Calculations on CaCm₂S₄ (#122) with r2SCAN yield a Cm–S nearest-neighbor distance of 2.81 angstrom and a Ca–S nearest-neighbor distance of 2.83 angstrom.

Calculations on Hf2WGa2 (P4/mbm) with r2SCAN yield a nearest-neighbour spacing d(Ga–Ga) of 2.46 angstrom, a Hf–Ga nearest-neighbor distance of 2.64 angstrom and a W–Ga nearest-neighbor distance of 2.72 angstrom.

With r2SCAN, we obtain for CuAg6Au12 (R-3) a Cu–Au nearest-neighbor distance of 2.81 angstrom, a nearest-neighbour spacing d(Ag–Ag) of 2.85 angstrom and an Ag–Au nearest-neighbor distance of 2.88 angstrom.

Calculations on TiTa₆Nb (#38) with r2SCAN yield a Ta–Nb nearest-neighbor distance of 2.84 angstrom, a nearest-neighbour spacing d(Ta–Ta) of 2.85 angstrom and a Ti–Nb nearest-neighbor distance of 2.86 angstrom.

With r2SCAN, we obtain for CaMgCu₂P₂ (#164) a Cu–P nearest-neighbor distance of 2.29 angstrom, a Mg–Cu nearest-neighbor distance of 2.78 angstrom and a Ca–P nearest-neighbor distance of 3.00 angstrom.

Calculations on Mg₂In₅Ga (#63) with r2SCAN yield an In–Ga nearest-neighbor distance of 2.81 angstrom, a Mg–Ga nearest-neighbor distance of 2.85 angstrom and a nearest-neighbour spacing d(In–In) of 3.13 angstrom.

With r²SCAN+rVV10, we obtain for Sr8InBi5 (I-4) a Sr–Bi nearest-neighbor distance of 3.34 angstrom and a Sr–In nearest-neighbor distance of 3.50 angstrom.

Calculations on MgPtIn (P-62m) with r2SCAN yield a Pt–In nearest-neighbor distance of 2.72 angstrom and a Mg–Pt nearest-neighbor distance of 2.91 angstrom.

Calculations on FeCo₇ (#71) with r2SCAN yield a nearest-neighbour spacing d(Co–Co) of 2.41 angstrom and a Fe–Co nearest-neighbor distance of 2.43 angstrom.

Calculations on MgHgS2 (Cm) with r2SCAN yield a Hg–S nearest-neighbor distance of 2.38 angstrom and a Mg–S nearest-neighbor distance of 2.50 angstrom.

Calculations on Ca₂Ag₅Zn₂ (#123) with r2SCAN yield a nearest-neighbour spacing d(Zn–Zn) of 2.44 angstrom, an Ag–Zn nearest-neighbor distance of 2.61 angstrom, a nearest-neighbour spacing d(Ag–Ag) of 3.06 angstrom, a Ca–Ag nearest-neighbor distance of 3.06 angstrom and a Ca–Zn nearest-neighbor distance of 3.29 angstrom.

With r2SCAN, we obtain for La₂CuAu (#31) a Cu–Au nearest-neighbor distance of 2.85 angstrom, a La–Au nearest-neighbor distance of 3.08 angstrom and a La–Cu nearest-neighbor distance of 3.08 angstrom.

With r2SCAN, we obtain for CaBO₂(OH) (#4) a H–O nearest-neighbor distance of 0.98 angstrom, a B–O nearest-neighbor distance of 1.35 angstrom and a Ca–O nearest-neighbor distance of 2.32 angstrom.

With r²SCAN+U, we obtain for rubidium vanadyl phosphate (RbVO(PO₄)) (#19) a P–O nearest-neighbor distance of 1.52 angstrom, a V–O nearest-neighbor distance of 1.59 angstrom and a Rb–O nearest-neighbor distance of 2.86 angstrom.

With r2SCAN, we obtain for CrMn₃Ge (#8) a Cr–Mn nearest-neighbor distance of 2.63 angstrom and a Mn–Ge nearest-neighbor distance of 2.67 angstrom.

Calculations on Mg2H3F (Cmcm) with r2SCAN yield a Mg–H nearest-neighbor distance of 1.93 angstrom and a Mg–F nearest-neighbor distance of 1.98 angstrom.

Calculations on NiGePoO (#129) with r²SCAN+rVV10 yield a Ge–O nearest-neighbor distance of 1.83 angstrom, a nearest-neighbour spacing d(Ni–Ni) of 2.42 angstrom and a Ni–Po nearest-neighbor distance of 2.62 angstrom.

With r2SCAN, we obtain for Na₃Ba₇Pt₂ (#65) a Ba–Pt nearest-neighbor distance of 3.05 angstrom, a nearest-neighbour spacing d(Na–Na) of 4.21 angstrom and a Na–Ba nearest-neighbor distance of 4.30 angstrom.

With r2SCAN, we obtain for Mg₂PtGe (#11) a Pt–Ge nearest-neighbor distance of 2.56 angstrom and a Mg–Pt nearest-neighbor distance of 2.70 angstrom.

With r²SCAN+U, we obtain for Ra2NbMoO6 (Fm-3m) a Nb–O nearest-neighbor distance of 2.01 angstrom, a Mo–O nearest-neighbor distance of 2.15 angstrom and a Ra–O nearest-neighbor distance of 2.94 angstrom.

With r2SCAN, we obtain for Sr₂Zn₆Si₃ (#189) a Zn–Si nearest-neighbor distance of 2.46 angstrom and a Sr–Si nearest-neighbor distance of 3.23 angstrom.

Calculations on Cs₂Li₂SrBr₆ (#12) with r²SCAN+rVV10 yield a Li–Br nearest-neighbor distance of 2.38 angstrom, a Sr–Br nearest-neighbor distance of 3.00 angstrom and a Cs–Br nearest-neighbor distance of 3.62 angstrom.

With r²SCAN+U, we obtain for Sr₁₀CuFe₄O₂₀ (#87) a Fe–O nearest-neighbor distance of 1.86 angstrom, a Cu–O nearest-neighbor distance of 1.92 angstrom and a Sr–O nearest-neighbor distance of 2.48 angstrom.

With r²SCAN+U, we obtain for HfTiMoO₆ (#102) a Ti–O nearest-neighbor distance of 1.95 angstrom, a Mo–O nearest-neighbor distance of 2.01 angstrom and a Hf–O nearest-neighbor distance of 2.06 angstrom.